Computed values

Crystal	Space group	System	Theory	Remark	Surface energy [J/m²]
(100)-oriented Ti4Fe surface	I4/m	14.1 Å film	DFT-LDA	doubtful: it includes the strain energy of another functional's geometry	2.5
(10-11)-oriented Co4Pd surface	R-3m	8.8 Å film	optB88-vdW	doubtful: it includes the strain energy of another functional's geometry	2.5
C40 TiSi2	P6222	(0001) surface, 6.5 Å film	WC	doubtful: it includes the strain energy of another functional's geometry	2.0
(101)-oriented HfZr4Zn surface	P4/mmm	12.2 Å film	SOGGA	doubtful: it includes the strain energy of another functional's geometry	2.0
(100)-oriented Hg2Zn3Te5 surface	I-4m2	4.4 Å film	DFT-LDA	doubtful: it includes the strain energy of another functional's geometry	0.4
Fe7Ga3	C2/m	(100) surface, 12.7 Å film	r2SCAN+rVV10	doubtful: it includes the strain energy of another functional's geometry	2.2
ZrAu2	I4/mmm	(100) surface, 3.5 Å film	DFT-LDA	-	2.4
(001)-oriented EuIrSn2 surface	Cmcm	11.2 Å film	PET-OMat-S (machine-learned potential)	-	0.9